Computed values

[HSE06 ΔSCF on r²SCAN geometries] cubic BN, complex of boron-site carbon and boron-site beryllium, charge 0, atom: C with 4 N at 1.46 to 1.52 Å, part of the defect (remark: such values missed their lab check): C 1s core-level shift with respect to C_N in the -1 charge state = 9.09 eV
[PBE0-D3(BJ) on r²SCAN+rVV10 geometries] a-As₂Se₃, reaction As-As + H2 → As-H + H-As of one molecule with one As-As bond, selected As–As bond, r = 2.54 Å, low TS energy, attacked As bound to 2 Se and 1 As, leaving As bound to 2 Se and 1 As at 84° and 99° to the bond (remark: a learned potential made the glass): calculated band gap at Γ of the host cell before the molecule is added = 2.58 eV, calculated cell bandgap at the Γ point with the molecule adjacent, prior to reaction = 2.56 eV, calculated zone-centre energy gap of the cell at the product geometry = 2.58 eV
[DFT-r2SCAN] a-In–Ga–Zn–O with cation ratio In:Ga:Zn = 2:1:2, O atom (bonded to 3 In and 1 Zn; 2.93 Å from the defect) at an O vacancy (charge +2; the missing O was bonded to 3 In; nearest metals In at 2.3 Å, In at 2.4 Å, In at 2.5 Å, Zn at 3.2 Å and In at 3.4 Å) (remark: such values missed their lab check; a learned potential made the glass; includes a lasting rearrangement of the glass; the sign means little, as η is near 1): ¹⁷O QCC (C_Q) = -2.23 MHz, asymmetry parameter η of the electric field gradient tensor = 0.97
[harmonic transition-state theory on rev-vdW-DF2] H₂O₂* dissociation to OOH* and H* on Ir(111) with 1.9 preadsorbed methylcyclopentadienyl groups per nm², supercell area of 1.61 nm² (remark: this method missed its lab check on clean surfaces' barriers; any barrier to entering the layer is left out): log10(reaction probability per collision from the gas) at 300 °C, site blocking by the layer ignored = -0.2
[DFT-r2SCAN] Ga₃AlP₄ [#215], hydrogen at an interstitial site, atomically ordered alloy: Q_Bader(H), q = +1 = -0.55 e, Q_Bader(H), q = -1 = -0.70 e
[rev-vdW-DF2] CO2 adsorbed on Si-terminated Mo3Si(110) precovered with 3.0 CO per nm², 1.35 nm² cell: shortest interfacial O–Mo bond, adsorbate O to surface Mo = 2.12 Å, shortest interfacial C–Si bond, adsorbate C to surface Si = 1.93 Å, shortest interfacial C–Mo bond, adsorbate C to surface Mo = 2.48 Å, O–C bond distance in the adsorbate = 1.30 Å
[r²SCAN + T-matrix and Boltzmann transport] zincite (ZnO), zinc-site cobalt, defect conc. 1E20/cm³, zero charge, 3 unpaired e⁻, directional avg. (remark: this method missed its lab check; leaves out scattering by the defect's spin or reorientation; the change in the bonds probably reaches beyond the atoms calculated): lattice thermal conductivity κ_L at room temperature for a boundary mean free path of 20 nm = 11.0 W/m-K, lattice thermal conductivity κ_L at room temperature for a boundary mean free path of 100 nm = 22.0 W/m-K, lattice thermal conductivity κ_L at room temperature for a boundary mean free path of 1000 nm = 36.3 W/m-K
[DFT-r2SCAN] sinoite (Si₂N₂O), silicon-site titanium, total magnetic moment 2 μB for q = -2 and 1 μB for q = -3, metastable configuration at q = -2 (remark: one charge is never the lowest (negative U); a lower electronic state was found; such energies were too low in their lab check): vertical optical emission energy, conduction band to defect, charge -2 before capture = 1.13 eV, vertical photoionisation energy for electron release from charge state -3 = 3.31 eV, classical (Franck-Condon) emission energy for radiative hole capture at charge -3 = 2.32 eV, vertical photoionization energy for hole emission from charge state -2 = 4.49 eV
[DFT-HSE06] 2H-AlN, complex of interstitial nitrogen and aluminum-site yttrium, charge +2, spin 1/2, about C1 symmetry, nucleus: N with 4 Al at 1.86 to 1.89 Å, 2.69 Å from the atom with the most spin: ¹⁴N principal hyperfine coupling constant (smallest in magnitude) = 5.27 MHz, nitrogen-14 hyperfine interaction tensor eigenvalue with the middle absolute value = 5.28 MHz, ¹⁴N HFC tensor principal value of greatest magnitude = 13.5 MHz, core-polarization correction to the ¹⁴N Fermi-contact hyperfine coupling = -2.52 MHz
[collision-limit rate theory on PBE0-D3(BJ)//ωB97X-D3(BJ)] the gas-phase protolysis HfF4 + CH3CH2OH → Hf(CH3CH2O)F3 + HF (remark: the same calculation in ωB97M-V missed its lab check on rates; no saddle was found, and the real rate may be far lower): log10 of the upper-bound bimolecular rate constant in cm³/(molecule·s) at 100 °C (high-pressure limit) = -13.0, log10 of the upper-bound bimolecular rate constant in cm³/(molecule·s) at 200 °C (high-pressure limit) = -12.2, log10 of the upper-bound bimolecular rate constant in cm³/(molecule·s) at 300 °C (high-pressure limit) = -11.8, log10 of the upper-bound bimolecular rate constant in cm³/(molecule·s) at 400 °C (high-pressure limit) = -11.4
[rev-vdW-DF2] bare Mo(110), band of the antisymmetric Si-C stretch of CH3 bonded to Mo and Si (one mode per cell) at the reacting site before the step F* + SiMe3* → SiMe3F (earlier: SiMe3F dissociates at its bond to F), 1.1 nm² cell (remark: not checked against measurements): infrared intensity I_⊥ (per cell, field perpendicular to the surface plane) = 0.0 km/mol
[r²SCAN ΔSCF on r²SCAN+rVV10 geometries] (101) surface of α-cristobalite SiO₂ with a single-silanol density of 4.9 nm⁻², C atom (in a molecule with no bond to the surface; bonded to 3 H and C; one of 3 alike) of intact adsorbed tBuNHNH2, at a coverage of 0.61/nm² (remark: its lab check passed, but had no case like this): binding energy E_b of the carbon 1s level with respect to the vacuum level of the surface without adsorbates (calibrated to one measured line) = 290.78 eV